## alpha-quartz SiO2 (P3221), interstitial C, net spin 0 μB at charge 0 and 1 μB at charge -1
r2SCAN results
remark: this method missed its lab check
transition level above valence band (0/-1): 4.73 eV
transition level below conduction band (0/-1): 1.88 eV

## pair of neutral Ar and V atoms in vacuum, head-on approach along the lowest potential curve found, at the stated c.m. energy
scalar-relativistic r2SCAN results
remark: not checked against measurements
distance of closest approach (at 1000 eV): 0.4759 Å
distance of closest approach (at 3000 eV): 0.314 Å

## ZrSiO4 (#141), Er substitutional on Zr
DD-RSH-CAM results
remark: a lower state may be missing; the carriers may be the host's own; a charge may not be stable; a further charge may be stable; this method missed its lab check
highest stable charge: 1 e

## polar Pca2₁ phase of HfO2 with 6.25 cat.% Sc and compensating vacancies on 1.56% of O sites, (001) growth plane, +1% biaxial strain, disorder represented by a single quasi-random Hf30Sc2O63 supercell
LDA results
remark: not checked against measurements
lattice constant a: 5.226 Å
lattice constant b: 5.027 Å
lattice constant c: 4.976 Å

## dissociative ionization of gaseous SbCl4 into SbCl3 + Cl⁺ + 2 e⁻ by electron impact
B2GP-PLYP-D3(BJ)//ωB97X-D3(BJ) results
remark: not checked against measurements
thermochemical threshold energy at 0 K: 13.75 eV

## Si(100)-(2×1) passivated with one Cl per dimer atom (two per dimer), etch step (*Ge)2SiCl2 + Cl(g) → (*Ge)SiCl3 + *Ge• (Cl• breaking the Si-Ge back bond, from the Si side; once the site has reacted with 1 Cl2; Ge in place of two of the site's Si neighbours), surface unit cell of 1.18 nm²
r2SCAN+rVV10 results
remark: this method missed its lab check on barriers; includes the strain of a crowded layer; semilocal DFT tends to lower or remove radicals' barriers; the path was followed in a higher electronic state; the saddle may be that of another motion
activation barrier (from the adsorbed state): 0.06 eV
reverse barrier: 2.42 eV

## amorphous InGaZnO4 quenched at 3 K/ps, In atom (with a share of the trapped electrons; neighbours O at 2.13, 2.20, 2.23, 2.35 and 2.46 Å; nearest metal Ga at 2.72 Å; 3.21 Å from the defect) at interstitial H (charge -1; as a hydroxyl; nearest metals Ga at 2.6 Å, Ga at 2.6 Å, Zn at 3.1 Å, Zn at 3.1 Å and Zn at 3.2 Å)
r2SCAN ΔSCF results
remark: not checked against measurements; a learned potential made the glass; metals trap two of the electrons, and in HSE06 such forms are almost never as stable as charge +1; includes a lasting rearrangement of the glass; without the cell's charged background, about 0.2 eV higher per unit of positive charge
core-level In 3d binding-energy shift (relative to its element's mean in the defect-free film): -0.27 eV

## gas-phase ion-pair formation e⁻ + acnac → CH3CCHC(O)CH3⁻ + NMe⁺ (rearranged) + e⁻, parent molecule: the neutral radical of the 4-methylamino-3-penten-2-onato ligand
CCSD(T)//ωB97X-D3(BJ) results
remark: not checked against measurements
thermochemical threshold energy at 0 K: 10.17 eV

## the gas-phase reaction Ni(dmamp)2 + NH3 → Ni(NH2)(dmamp) + Hdmamp, dmamp: 1-dimethylamino-2-methyl-2-propoxo
transition-state theory on ωB97M-V//PBE0-D3(BJ) results
remark: not checked against measurements; the saddle lies below the separated products; a ground state's spin is unsure; spin-contaminated; the products need a change of spin; the barrier from the reactants' complex may be much higher
log10 of the rate per molecule in s⁻¹ under 100 Pa of the co-reactant (200 °C): -6.3
log10 of the rate per molecule in s⁻¹ under 100 Pa of the co-reactant (300 °C): -4.8
log10 of the rate per molecule in s⁻¹ under 100 Pa of the co-reactant (400 °C): -3.6

## gas-phase reaction InMe2Et → InHMe2 + C2H4
CCSD(T)//PBE0-D3(BJ) results
remark: not checked against measurements
activation enthalpy at 298 K (one step): 150.7 kJ/mol

## epitaxial Hf strained to the in-plane lattice of Mg(0001)
rev-vdW-DF2 results
remark: the same calculation in r2SCAN+rVV10 missed its lab check on wetting
energy per atom to add monolayer 1 from the unstrained bulk metal (negative if it wets): 1.02 eV
energy per atom to add monolayer 2 from the unstrained bulk metal: -0.29 eV
energy per atom to add monolayer 3 from the unstrained bulk metal: 0.08 eV
change in surface energy from the first monolayer, against the bulk metal: 1.85 J/m²
binding energy per atom of the first monolayer against free atoms (positive if bound): 5.47 eV
energy per atom to bury the first monolayer under the substrate's top layer: -0.54 eV

## adsorbed CH2CHCH2 on the (111) surface of platinum, 1.29 nm² surface supercell
r2SCAN+rVV10//rev-vdW-DF2 results
mean formation energy per adsorbate (0.8 per nm², against CH4(g) and H2(g)): 1.70 eV
mean formation energy per adsorbate (1.6 per nm², against CH4(g) and H2(g)): 1.77 eV
mean formation energy per adsorbate (2.3 per nm², against CH4(g) and H2(g)): 1.82 eV
mean formation energy per adsorbate (3.1 per nm², against CH4(g) and H2(g)): 1.87 eV
mean formation energy per adsorbate (3.9 per nm², against CH4(g) and H2(g)): 2.03 eV
mean formation energy per adsorbate (4.7 per nm², against CH4(g) and H2(g)): 2.31 eV

## NH3 on NH/Rh(111) at a precoverage of 7.9 NH/nm², 1.01 nm² surface supercell
RPBE//rev-vdW-DF2 results
remark: the same calculation in rev-vdW-DF2 missed its lab check on clean surfaces
adsorption energy (negative if bound): -0.03 eV

## interstitial O in amorphous In-Zn oxide (In:Zn = 1:1), charge -1, with O bonded to Zn at 2.01 Å, In at 2.25 Å, In at 2.30 Å, Zn at 2.32 Å
r2SCAN results
remark: a learned potential made the glass
Bader charge of that O: -1.09 e

## tin vacancy in free-standing single-layer 1T-SnS2
r2SCAN+rVV10 results
remark: the same atoms are lower as another defect; such values missed their lab check
transition level above valence band (0/-1): 1.96 eV
transition level below conduction band (0/-1): 0.00 eV
transition level relative to the vacuum level (0/-1): -5.16 eV
transition level above valence band (+2/0): 0.25 eV
transition level below conduction band (+2/0): 1.71 eV
transition level relative to the vacuum level (+2/0): -6.87 eV

## CH3NH2* dissociation to CH3NH* + H* over ε-TaN(10-11) with N termination
rev-vdW-DF2 results
remark: not checked against measurements
reaction energy (each species adsorbed separately): -1.13 eV